Calculated properties

TiS2 [P-3m1] | PBE+D3(BJ) | density of states N(E) averaged over approximately E_F ± 0.2 eV 0.176 states/eV per atom | Fermi-surface average of v_F 3.339 10⁵ m/s | orientation-averaged ρλ product 65.72 10⁻¹⁶ Ω m² | bulk resistivity × MFP, basal plane 65.40 10⁻¹⁶ Ω m² | bulk resistivity × MFP, c direction 66.39 10⁻¹⁶ Ω m²
SrCaAl2O6 [P4/mmm] | LDA (VWN) | density of states N(E) averaged over approximately E_F ± 0.2 eV 0.643 states/eV per atom
Ni2Pd [Immm] | MEAM (force field) | lowest zone-center optical phonon frequency (negative if imaginary) 158.1 cm-1
Ge6Si5Sn [P-4m2], applied [110]–[001] shear of +1.12% | HSE06@PBE | theoretical direct gap E_g,dir 0.843 eV
I6NiSn [R3] | rev-vdW-DF2 | conduction-band effective mass 0.94 mₑ
germanium carbide (GeC) [P3m1], biaxial ε_∥ = -1.5%, (0001) plane | PBEsol+D3 | theoretical E_gap 1.77 eV
PdNiZn2 [Pmmm], +3.6% shear strain between [100] and [001] | DFT-PBE | lowest zone-center optical phonon frequency (negative if imaginary) 123.5 cm-1
YGa5N6 [P-3m1] | rSCAN | conduction-band effective mass 0.27 mₑ
CsI6Pb2Rb [P4/mmm] | PBE+D3(BJ) | conduction-band effective mass 0.16 mₑ
Sr2ZrTiO6 [P4mm] | rigid-ion Morse (force field) (remark: doubtful) | total-energy difference E − E_I4/m 23.54 meV per atom
N3Sc2Y [C2/m], biaxial ε_∥ = -0.5%, (100) plane | DFT-PBE | strain energy 0.980 meV per atom | average in-plane normal stress (+ tensile, − compressive) -2.189 GPa
C2NbV [P-6m2], -3% (0001) biaxial strain, out-of-plane dimension fixed | DFT (LDA) | density of states N(E) averaged over approximately E_F ± 0.2 eV 0.505 states/eV per atom | Fermi-surface average of v_F 4.078 10⁵ m/s
alpha-PbSnF4 [P4/nmm] | DFT-r2SCAN (remark: doubtful: it includes the strain energy of another functional's geometry) | energy relative to C2221 (form 1) -28.10 meV per atom
Ag4BaBi4Hf2Sr [R3m] | DFT-PBEsol | ρ 9.159 g/cc | average nearest-neighbour interatomic distance 2.901 Å | lattice constant a 4.660 Å | c-axis length 53.50 Å | first-shell ⟨d⟩ at the Ag site 2.898 Å
Al2GaInP4 [R3m] | MACE-MPA-0 (machine-learned potential) | atomic volume 22.2 A^3/atom
BaCdCl2F2 [R-3m] | PET-MAD-S 1.6+D3(BJ) (machine-learned potential) | atomic volume 24.1 A^3/atom